Calculated properties

chlorine-passivated silicon (001) surface with 2×1 periodicity, reaction PH3(g) + Cl* → PH2* + HCl(g) (exchange with a surface group; the two bonds swap partners) at a surface Si atom, 2.36 nm² surface cell by rev-vdW-DF2//r2SCAN+rVV10 (remark: not checked against measurements) -> energy of adsorption before reaction, with negative values for bound states -0.12 eV, reaction energy from separated reactants to separated products 0.42 eV, E(adsorbed products) − E(separated reactants), before desorption 0.72 eV
α-cristobalite SiO2(101) with 4.9 single silanols per nm², reaction Zr-O-H* + Hf(NMe2)4 → Zr-O-Hf(NMe2)3* + HNMe2 (next cycle's ligand exchange; following O-H* + ZrCl4 → O-ZrCl3* + HCl and then O-ZrCl3* + H2O → O-ZrCl2(OH)* + HCl and then O-ZrCl2(OH)* + H2O → O-ZrCl(OH)2* + HCl and then O-ZrCl(OH)2* + H2O → O-Zr(OH)3* + HCl; the grafted Zr is bonded to one O and one OH of the surface), 1.63 nm² cell by r2SCAN+rVV10 (remark: not checked against measurements) -> energy of adsorption before reaction, with negative values for bound states -2.11 eV, reaction energy from separated reactants to separated products -1.51 eV, reaction energy at the most stable site found, from separated reactants to separated products -1.74 eV, E(adsorbed products) − E(separated reactants), before desorption -2.98 eV, energy of desorption of the gaseous product 1.47 eV